Within HSE06, Cd₃Be₃SSe₅ (Cm) is found to have a formation energy of -0.8 eV per atom. Within SOGGA, W₃TiS₇Te (P3m1) (remark: doubtful: it includes the strain energy of another functional's geometry) is found to have a formation energy of -0.8 eV per atom. Within r2SCAN, LuGaF6 (R-3) is found to have a formation energy of -3.6 eV per atom. Within rVV10, Bi2PTe3 (Cm) is found to have a formation energy of 0.0 eV per atom. NbPt₂Se₄Te₂ (Cm) was studied in r2SCAN+rVV10 (remark: doubtful: it includes the strain energy of another functional's geometry), where its formation energy equals -0.5 eV per atom. the V-Mn-Ni compound VMnNi₂ (I4/mmm) was studied in r2SCAN (remark: doubtful), where its formation energy equals -0.2 eV per atom. Within MACE-MPA-0 (machine-learned potential), NbSn₂S₅Se (P3m1) (remark: doubtful: it includes the strain energy of another functional's geometry) is found to have a formation energy of -0.5 eV per atom. the sodium indium iodide NaIn₂I₃ (Immm) was studied in LAK, where its formation energy equals -1.1 eV per atom.